CoFe4 [C2/m]
functional: PBEsol+DMFT
largest long-lived d-shell local moment in the paramagnetic state: 1.821 μ_B
maximum equal-time d-shell moment: 2.365 μ_B

hexagonal close-packed nickel
functional: PBEsol+DMFT
largest long-lived d-shell local moment in the paramagnetic state: 0.323 μ_B
maximum equal-time d-shell moment: 1.040 μ_B
m*/m_band: 2.245

Co2La2Mg [Cmmm], under uniaxial strain of +2.4% in the [001] direction, other dimensions fixed
functional: PBEsol+DMFT
largest long-lived d-shell local moment in the paramagnetic state: 0.395 μ_B
maximum equal-time d-shell moment: 1.486 μ_B
m*/m_band: 1.447

nickel monosilicide (NiSi) [Pmmn], under +5.4% shear between [010] and [100]
functional: PBEsol+DMFT
largest long-lived d-shell local moment in the paramagnetic state: 0.009 μ_B
maximum equal-time d-shell moment: 0.967 μ_B
m*/m_band: 1.113

Pd6MnTa [P4/mmm]
functional: PBEsol+DMFT
largest long-lived d-shell local moment in the paramagnetic state: 4.118 μ_B
maximum equal-time d-shell moment: 4.188 μ_B

L12 Pd3Fe
functional: PBEsol+DMFT
largest long-lived d-shell local moment in the paramagnetic state: 3.017 μ_B
maximum equal-time d-shell moment: 3.121 μ_B

ferberite (iron(II) tungstate), +2.25% equibiaxial strain in (001)
functional: PBEsol+DMFT
largest long-lived d-shell local moment in the paramagnetic state: 3.812 μ_B
maximum equal-time d-shell moment: 3.840 μ_B

GaMnCo2 [P4/mmm], P4/mmm ordering, 33% unlike pairs
functional: PBEsol+DMFT
largest long-lived d-shell local moment in the paramagnetic state: 3.417 μ_B
maximum equal-time d-shell moment: 3.607 μ_B

Ir6CrZr [P4/mmm], in the VCrIr6 lattice
functional: PBEsol+DMFT
largest long-lived d-shell local moment in the paramagnetic state: 0.555 μ_B
maximum equal-time d-shell moment: 2.087 μ_B
m*/m_band: 1.206

GaZn5Mn2 [Pbam]
functional: PBEsol+DMFT
largest long-lived d-shell local moment in the paramagnetic state: 2.490 μ_B
maximum equal-time d-shell moment: 2.883 μ_B

NiCuZn2Se4 [I-42m]
functional: PBEsol+DMFT
largest long-lived d-shell local moment in the paramagnetic state: 0.497 μ_B
maximum equal-time d-shell moment: 1.162 μ_B
m*/m_band: 1.513

cubic NbSrO3, at 10 gigapascals
functional: PBEsol+DMFT
largest long-lived d-shell local moment in the paramagnetic state: 0.147 μ_B
maximum equal-time d-shell moment: 1.489 μ_B
m*/m_band: 1.185

InV2O6 [C2/m], biaxially strained by +2.25% in the (001) plane, cell otherwise fixed
functional: PBEsol+DMFT
largest long-lived d-shell local moment in the paramagnetic state: 0.455 μ_B
maximum equal-time d-shell moment: 1.496 μ_B
m*/m_band: 1.728

W6NbTa [P4/mmm], +1% equibiaxial strain in (001)
functional: PBEsol+DMFT
largest long-lived d-shell local moment in the paramagnetic state: 0.000 μ_B
maximum equal-time d-shell moment: 1.694 μ_B
m*/m_band: 1.007

AlCo3 [Pm-3m], +1.5% biaxial strain in the (001) plane
functional: PBEsol+DMFT
largest long-lived d-shell local moment in the paramagnetic state: 0.645 μ_B
maximum equal-time d-shell moment: 1.532 μ_B
m*/m_band: 1.998

MnCo2Ni9 [P4/mmm]
functional: PBEsol+DMFT
largest long-lived d-shell local moment in the paramagnetic state: 3.423 μ_B
maximum equal-time d-shell moment: 3.611 μ_B